DFT results

With PBE+SOC, we obtain for an atomically thin sheet of CaHCl (calcium hydride chloride) an E$_{vac}$ − E$_{CBM}$ of 2.49 eV.